Relaxed structures from a DFT study of Cd on In's site at the P core of the 30° Shockley partial in InP (F-43m)

They can include metastable forms and reference structures, such as a clean host or a free molecule. Learned potentials proposed many of the starting structures, and made any amorphous part.

The defect in the dipole's cell (CdIn287P288, charge -1), relaxed in r2SCAN:
576
Lattice="22.3452 -20.4671 0.9988 21.172 20.4671 -0.9253 0 0 16.707" pbc="T T T"
P 13.006 9.795 -0.408
In 27.547 7.219 -0.256
P 27.513 9.774 -0.257
In 15.434 10.632 -0.276
In 29.909 10.646 -0.34
P 17.892 6.385 -0.229
P 25.141 6.373 -0.197
In 20.308 7.224 -0.193
P 20.284 9.781 -0.208
In 22.697 10.628 -0.203
P 15.468 13.194 -0.25
P 22.7 13.184 -0.163
In 17.892 14.042 -0.172
In 25.106 14.037 -0.197
In 25.214 3.817 -0.136
P 17.967 16.6 -0.077
P 25.133 16.591 -0.114
In 20.391 17.469 -0.056
In 15.827 0.42 0.025
In 22.934 0.413 0.025
P 18.289 -3.83 0.212
In 27.995 -2.978 0.235
P 13.51 -0.471 0.173
In 13.549 -2.998 0.293
P 30.529 -7.225 0.391
P 32.976 -3.739 0.368
In 11.179 -6.555 0.488
In 32.949 -6.319 0.483
P 11.234 -4.047 0.501
P 8.739 -7.283 0.622
In 6.352 -2.998 0.743
In 35.417 -2.926 0.849
P 6.381 -0.438 0.868
In 4.057 0.472 0.991
P 42.964 -0.439 1.1
In 40.57 0.424 1.168
P 4.409 3.006 1.245
P 35.62 -0.394 1.28
In 6.87 3.823 1.309
P 6.926 6.386 1.421
In 35.926 3.886 1.518
P 10 -0.627 1.647
P 35.969 6.437 1.559
In 9.365 7.208 1.616
P 11.873 2.924 1.696
P 33.521 3.127 1.689
In 31.145 7.288 1.702
P 31.13 9.832 1.732
In 11.795 10.674 1.663
In 14.257 3.819 1.83
P 14.246 6.387 1.759
P 28.761 6.386 1.827
In 16.664 7.228 1.849
P 16.655 9.789 1.822
In 26.31 10.625 1.838
In 28.824 3.826 1.887
P 21.521 6.374 1.902
In 23.932 7.221 1.892
P 23.902 9.777 1.882
In 19.074 10.633 1.88
P 19.094 13.192 1.92
P 26.305 13.18 1.876
In 21.508 14.045 1.936
P 31.263 -0.452 1.978
P 19.177 2.974 1.952
P 26.425 2.97 1.956
In 21.587 3.818 1.967
P 21.569 16.603 2.029
In 23.982 17.469 2
P 24.174 -0.442 2.11
In 19.328 0.422 2.136
In 26.573 0.415 2.071
P 16.933 -0.423 2.19
Cd 12.265 0.427 2.211
P 19.531 -17.483 2.298
In 21.938 -16.62 2.25
P 22.008 -14.061 2.336
In 24.425 -13.211 2.341
In 21.992 -6.391 2.341
P 21.926 -3.837 2.265
In 17.086 -2.973 2.304
In 24.338 -2.992 2.271
In 33.508 0.661 2.333
In 17.2 -13.193 2.398
P 24.446 -10.651 2.373
P 17.202 -10.639 2.428
In 19.609 -9.792 2.377
In 26.868 -9.808 2.417
P 19.581 -7.237 2.36
P 26.856 -7.248 2.386
P 14.697 -3.841 2.415
P 29.232 -3.837 2.357
In 31.652 -2.95 2.393
In 14.749 -6.39 2.451
In 29.278 -6.394 2.46
In 9.96 -3.068 2.471
P 31.726 -10.68 2.56
In 12.375 -9.815 2.568
P 12.356 -7.269 2.612
P 34.163 -7.215 2.599
In 7.533 -6.433 2.718
In 36.599 -6.398 2.827
P 7.561 -3.889 2.778
In 7.862 0.402 2.781
P 36.659 -3.838 2.919
In 39.107 -3.008 3.018
P 2.976 -0.438 3.102
P 39.371 -0.459 3.237
In 0.589 0.435 3.163
In 36.981 0.374 3.35
P 8.139 2.916 3.376
P 37.099 2.959 3.571
In 10.605 3.725 3.713
P 10.58 6.318 3.731
In 34.774 7.269 3.665
In 32.379 3.987 3.805
P 32.344 6.515 3.795
In 12.998 7.211 3.826
P 13.005 9.789 3.771
In 29.925 10.66 3.832
P 17.884 6.37 3.948
In 27.554 7.236 3.916
P 27.524 9.792 3.918
In 15.43 10.636 3.9
P 15.456 13.201 3.928
P 15.511 2.963 3.955
P 30.034 2.968 3.963
In 17.931 3.808 4.021
In 25.213 3.822 4.036
P 25.149 6.379 3.977
In 20.301 7.218 3.985
P 20.286 9.778 3.969
In 22.699 10.632 3.974
P 22.716 13.192 4.013
In 17.881 14.042 4.01
In 25.127 14.053 3.978
In 30.121 0.388 4.106
P 22.811 2.97 4.062
P 17.946 16.599 4.113
P 25.195 16.614 4.061
In 20.367 17.464 4.126
P 27.731 -0.451 4.197
P 20.579 -0.437 4.207
In 15.628 0.41 4.249
In 22.97 0.417 4.188
P 23.133 -17.474 4.337
In 25.556 -16.613 4.34
In 20.713 -2.988 4.348
In 18.318 -16.629 4.396
P 25.631 -14.055 4.434
In 20.798 -13.209 4.43
P 23.207 -7.243 4.437
P 18.313 -3.839 4.383
P 25.562 -3.846 4.379
In 27.981 -2.993 4.419
P 13.222 -0.453 4.404
P 18.39 -14.066 4.474
In 28.06 -13.212 4.5
P 20.813 -10.649 4.463
P 28.093 -10.647 4.517
In 16.001 -9.797 4.527
In 23.227 -9.8 4.457
P 15.973 -7.248 4.521
In 18.373 -6.391 4.452
In 25.626 -6.402 4.463
P 32.99 -3.727 4.543
In 13.482 -2.97 4.5
P 13.602 -10.656 4.623
In 30.52 -9.794 4.629
P 30.533 -7.219 4.568
In 11.114 -6.347 4.671
In 32.953 -6.311 4.658
P 11.058 -3.765 4.683
P 8.734 -7.257 4.797
In 6.442 -2.996 4.905
In 35.458 -2.969 5.02
P 6.747 -0.437 4.987
In 4.307 0.427 5.133
In 33.595 0.653 5.13
P 42.883 -0.443 5.292
In 40.494 0.427 5.372
P 4.449 2.983 5.411
P 35.841 -0.471 5.483
In 6.895 3.81 5.454
P 6.935 6.377 5.584
In 35.953 3.895 5.677
P 35.978 6.443 5.741
In 9.366 7.21 5.785
In 11.795 10.675 5.837
P 11.838 2.875 5.916
P 33.565 3.104 5.862
P 14.226 6.356 5.94
In 31.138 7.298 5.901
P 31.127 9.84 5.913
In 14.264 3.785 6.02
In 28.812 3.831 6.029
P 28.756 6.391 5.999
In 16.651 7.212 6.022
P 16.648 9.776 5.995
In 26.31 10.622 6.015
P 19.185 2.974 6.122
P 26.416 2.97 6.129
In 21.594 3.819 6.141
P 21.525 6.375 6.077
In 23.935 7.22 6.065
P 23.902 9.776 6.058
In 19.069 10.624 6.054
P 19.095 13.184 6.091
P 26.301 13.176 6.059
In 21.51 14.043 6.106
P 31.47 -0.38 6.18
P 21.577 16.602 6.193
In 23.988 17.479 6.157
P 16.975 -0.437 6.287
P 24.147 -0.445 6.301
In 19.362 0.423 6.273
In 26.536 0.416 6.271
In 21.924 -16.617 6.429
P 19.514 -17.481 6.475
P 22.002 -14.058 6.513
In 24.417 -13.2 6.519
P 24.447 -10.642 6.548
P 19.58 -7.237 6.545
In 21.991 -6.393 6.522
P 21.923 -3.839 6.45
P 29.259 -3.813 6.53
In 17.098 -2.987 6.461
In 24.335 -2.995 6.453
In 17.208 -13.189 6.575
P 17.203 -10.636 6.612
In 19.61 -9.792 6.558
In 26.87 -9.798 6.596
P 26.866 -7.236 6.562
In 14.76 -6.416 6.614
In 29.29 -6.376 6.636
P 14.714 -3.87 6.55
In 31.681 -2.905 6.569
In 12.14 0.385 6.569
P 31.727 -10.68 6.737
In 12.374 -9.822 6.703
P 12.358 -7.276 6.698
P 34.161 -7.216 6.776
In 7.531 -6.446 6.905
In 9.938 -3.097 6.913
In 36.595 -6.402 7.017
P 7.534 -3.901 6.999
P 36.647 -3.844 7.127
In 39.087 -2.994 7.207
P 3.01 -0.426 7.186
In 7.697 0.44 7.223
In 0.615 0.436 7.277
P 39.312 -0.442 7.461
In 36.92 0.453 7.605
P 8.094 2.963 7.577
P 9.949 -0.626 7.748
P 37.1 3.008 7.761
In 34.761 7.282 7.841
In 10.57 3.737 7.932
P 10.574 6.321 7.904
P 13.005 9.789 7.946
In 32.364 3.904 7.953
P 32.352 6.457 7.961
In 12.996 7.212 8.006
In 29.909 10.645 8.013
P 15.551 2.972 8.137
P 29.998 3.002 8.128
P 17.891 6.385 8.123
In 27.548 7.219 8.097
P 20.284 9.781 8.146
P 27.514 9.775 8.097
In 15.433 10.628 8.077
P 15.467 13.191 8.104
In 30.177 0.454 8.21
P 22.809 2.967 8.242
In 17.961 3.831 8.194
In 25.214 3.818 8.217
P 25.141 6.374 8.157
In 20.309 7.224 8.16
In 22.697 10.628 8.15
P 22.701 13.185 8.191
In 17.891 14.041 8.181
In 25.108 14.037 8.156
P 25.134 16.592 8.24
P 27.784 -0.433 8.342
P 17.966 16.599 8.276
In 20.391 17.469 8.297
P 20.539 -0.433 8.397
In 15.862 0.436 8.392
In 22.94 0.413 8.378
P 23.141 -17.475 8.501
In 25.566 -16.616 8.497
In 20.7 -2.985 8.527
P 13.528 -0.481 8.528
In 18.331 -16.62 8.582
P 25.633 -14.058 8.599
In 20.801 -13.206 8.61
P 20.819 -10.648 8.64
In 23.232 -9.798 8.636
P 23.215 -7.24 8.613
In 18.363 -6.389 8.632
In 25.633 -6.394 8.638
P 18.296 -3.835 8.565
P 25.576 -3.838 8.553
In 27.995 -2.978 8.588
P 18.394 -14.06 8.653
In 28.064 -13.224 8.666
P 28.092 -10.657 8.691
In 15.986 -9.797 8.708
P 15.957 -7.244 8.708
P 30.528 -7.225 8.746
P 32.975 -3.74 8.722
In 13.556 -3.034 8.658
P 13.574 -10.629 8.801
In 30.517 -9.799 8.805
In 11.18 -6.564 8.84
In 32.949 -6.32 8.837
P 11.23 -4.05 8.851
P 8.739 -7.281 8.975
In 6.354 -3.004 9.092
In 35.416 -2.927 9.202
P 6.401 -0.441 9.222
In 4.067 0.468 9.345
P 42.965 -0.44 9.453
In 40.571 0.424 9.521
P 35.619 -0.395 9.633
P 4.411 3.004 9.599
In 6.868 3.83 9.657
P 6.923 6.389 9.774
In 35.926 3.886 9.872
P 35.969 6.437 9.912
P 9.98 -0.638 9.992
P 33.521 3.127 10.042
In 9.363 7.203 9.969
In 11.795 10.672 10.016
P 11.889 2.92 10.073
P 14.241 6.38 10.115
In 31.146 7.288 10.056
P 31.131 9.833 10.085
In 14.301 3.819 10.195
In 28.825 3.826 10.241
P 28.762 6.387 10.18
In 16.665 7.224 10.203
In 23.934 7.222 10.246
P 16.653 9.784 10.176
P 23.904 9.779 10.236
In 19.072 10.63 10.233
In 26.312 10.627 10.193
P 26.307 13.183 10.23
P 31.263 -0.452 10.331
P 19.181 2.974 10.306
P 26.426 2.97 10.309
In 21.592 3.82 10.321
P 21.522 6.376 10.256
P 19.093 13.19 10.273
In 21.507 14.044 10.289
In 26.576 0.416 10.424
P 21.569 16.602 10.382
In 23.981 17.469 10.354
P 16.95 -0.427 10.546
P 24.178 -0.441 10.463
In 12.248 0.41 10.52
In 19.346 0.424 10.491
In 21.938 -16.62 10.603
P 21.93 -3.838 10.619
In 24.342 -2.993 10.625
P 19.531 -17.483 10.652
P 22.006 -14.061 10.689
In 24.423 -13.211 10.694
P 24.445 -10.651 10.726
In 19.611 -9.794 10.731
P 19.585 -7.24 10.714
P 26.855 -7.247 10.739
In 21.995 -6.392 10.694
P 29.231 -3.835 10.71
In 17.101 -2.98 10.658
In 31.652 -2.949 10.747
In 33.508 0.661 10.685
In 17.201 -13.196 10.752
P 17.204 -10.643 10.782
In 26.866 -9.807 10.77
In 14.754 -6.403 10.808
In 29.277 -6.392 10.813
P 14.71 -3.849 10.775
In 9.969 -3.102 10.837
P 31.727 -10.685 10.914
In 12.376 -9.817 10.922
P 12.357 -7.268 10.966
P 34.163 -7.218 10.953
In 7.536 -6.433 11.072
P 7.562 -3.883 11.132
In 36.598 -6.4 11.18
In 7.83 0.429 11.157
P 36.659 -3.84 11.273
In 39.106 -3.009 11.371
P 2.978 -0.438 11.453
In 0.59 0.435 11.514
P 39.37 -0.46 11.59
In 36.98 0.374 11.703
P 8.138 2.931 11.732
P 37.099 2.958 11.924
In 34.774 7.269 12.018
In 10.601 3.72 12.11
P 10.583 6.309 12.08
P 32.344 6.515 12.148
P 13.005 9.786 12.124
In 32.379 3.987 12.159
In 13 7.209 12.188
In 29.927 10.661 12.186
P 15.522 2.968 12.324
P 30.034 2.968 12.316
P 17.885 6.372 12.304
P 25.151 6.38 12.331
In 20.303 7.22 12.339
In 27.555 7.237 12.27
P 20.286 9.779 12.322
P 27.525 9.793 12.272
In 15.43 10.635 12.255
In 22.7 10.632 12.328
P 15.455 13.199 12.282
In 25.127 14.053 12.333
P 22.814 2.971 12.416
In 17.947 3.812 12.38
In 25.215 3.823 12.39
P 22.716 13.192 12.366
In 17.881 14.04 12.363
P 25.194 16.614 12.415
In 22.977 0.419 12.542
In 30.122 0.389 12.46
P 17.945 16.598 12.466
In 20.366 17.464 12.479
P 20.588 -0.438 12.562
P 27.732 -0.45 12.552
In 15.654 0.419 12.597
P 23.133 -17.474 12.69
In 18.318 -16.63 12.749
In 25.555 -16.613 12.694
P 18.32 -3.842 12.738
P 25.563 -3.846 12.733
In 20.719 -2.989 12.702
P 13.215 -0.428 12.744
P 18.39 -14.067 12.828
P 25.629 -14.055 12.787
In 20.797 -13.209 12.784
P 20.813 -10.65 12.818
In 23.227 -9.801 12.811
P 23.208 -7.243 12.792
In 18.378 -6.394 12.805
In 25.627 -6.402 12.817
In 13.478 -2.977 12.842
In 27.982 -2.992 12.774
In 28.056 -13.21 12.853
P 28.091 -10.645 12.869
In 16.003 -9.801 12.881
P 15.978 -7.253 12.876
P 30.532 -7.218 12.92
P 32.99 -3.727 12.895
P 13.602 -10.656 12.977
In 30.519 -9.792 12.979
In 11.117 -6.352 13.03
In 32.953 -6.311 13.011
P 11.059 -3.765 13.05
P 8.735 -7.255 13.152
In 6.44 -2.995 13.265
In 35.457 -2.969 13.373
P 6.739 -0.436 13.351
In 4.298 0.428 13.49
In 33.595 0.654 13.484
P 42.881 -0.443 13.642
In 40.493 0.428 13.724
P 35.841 -0.471 13.836
P 4.448 2.984 13.765
In 6.891 3.815 13.822
P 6.934 6.381 13.935
In 35.953 3.895 14.031
P 35.978 6.443 14.095
In 9.365 7.215 14.135
P 33.565 3.105 14.215
In 11.795 10.677 14.191
P 11.835 2.883 14.287
P 14.226 6.357 14.298
In 31.139 7.299 14.254
P 16.648 9.776 14.349
P 31.128 9.84 14.267
In 14.265 3.785 14.392
In 28.812 3.832 14.383
P 21.525 6.375 14.431
P 28.756 6.391 14.353
In 16.652 7.212 14.38
In 23.936 7.22 14.419
P 23.902 9.776 14.412
In 19.069 10.624 14.408
In 26.31 10.621 14.369
P 19.095 13.184 14.444
P 26.3 13.175 14.413
P 31.47 -0.381 14.534
P 19.188 2.975 14.481
P 26.416 2.971 14.484
In 21.596 3.819 14.497
In 21.509 14.043 14.46
P 21.575 16.602 14.546
In 23.986 17.479 14.512
P 16.977 -0.437 14.634
In 19.363 0.424 14.622
In 26.536 0.416 14.626
P 24.148 -0.445 14.657
P 19.513 -17.481 14.829
In 21.924 -16.616 14.782
P 21.924 -3.839 14.807
In 17.096 -2.987 14.811
In 24.335 -2.995 14.807
P 22.001 -14.058 14.867
In 17.208 -13.189 14.929
In 24.417 -13.2 14.873
P 24.447 -10.642 14.902
In 19.611 -9.791 14.912
P 19.581 -7.237 14.901
P 26.866 -7.236 14.916
In 21.991 -6.393 14.877
P 14.71 -3.863 14.895
P 29.259 -3.813 14.884
In 31.682 -2.905 14.923
P 17.204 -10.636 14.968
In 26.87 -9.798 14.951
In 14.759 -6.41 14.961
In 29.29 -6.376 14.99
In 12.11 0.397 14.966
P 31.727 -10.676 15.084
In 12.375 -9.822 15.057
P 12.36 -7.277 15.056
P 34.161 -7.215 15.128
In 7.529 -6.447 15.262
In 9.929 -3.091 15.283
In 36.595 -6.401 15.37
P 7.529 -3.905 15.355
P 36.647 -3.843 15.48
P 3.001 -0.426 15.539
In 39.087 -2.994 15.56
In 0.608 0.436 15.629
In 7.689 0.447 15.588
P 39.312 -0.442 15.815
P 8.1 2.971 15.932
In 36.92 0.453 15.958
P 9.924 -0.632 16.115
P 37.1 3.008 16.115
P 10.57 6.342 16.249
In 34.761 7.283 16.195
In 10.579 3.76 16.317
In 32.364 3.904 16.306
P 32.352 6.457 16.315
In 12.994 7.22 16.364
P 15.547 2.968 16.497
P 29.998 3.002 16.481
In 30.177 0.454 16.564
P 22.808 2.967 16.598
In 17.952 3.829 16.551
P 27.784 -0.434 16.697
P 20.532 -0.432 16.751
P 23.139 -17.474 16.854
In 18.331 -16.619 16.936
In 25.564 -16.615 16.853
P 25.576 -3.838 16.908
In 20.694 -2.983 16.88
P 18.394 -14.059 17.008
P 25.634 -14.056 16.952
In 20.801 -13.205 16.964
In 28.066 -13.225 17.023
P 28.093 -10.657 17.045
P 20.819 -10.647 16.995
In 23.233 -9.797 16.991
P 23.215 -7.24 16.968
In 18.359 -6.385 16.985
In 25.633 -6.394 16.992
In 15.984 -9.791 17.061
P 15.953 -7.238 17.059
P 13.574 -10.629 17.155
In 30.519 -9.799 17.157
